DFT (r2SCAN) run on (111) BeSe surface (#216), stepped cleavage, slab 20.9 Å thick, in-plane lattice vectors of 7.31 and 7.31 Å at 60° to each other, selenium atom 0.10 Å deeper than the top atom of one face (remark: may depend on the slab's thickness) finished: Bader effective charge Q = -1.58 e, closest Se-Be contact = 2.17 Å
PBEsol ΔSCF on r2SCAN geometries run on monoclinic ZrO2 (P21/c), Mg on Zr's site next to Si on Zr's site, charge -2, atom: O with 1 Si at 1.64 Å, 1 Mg at 2.01 Å and 1 Zr at 2.07 Å, 1.6 Å from the defect (remark: such values missed their lab check) finished: O 1s binding energy shift with respect to the corresponding site in the pristine bulk = 0.31 eV, O 1s XPS chemical shift vs. the mean of all oxygen sites in the defect-free crystal = 0.08 eV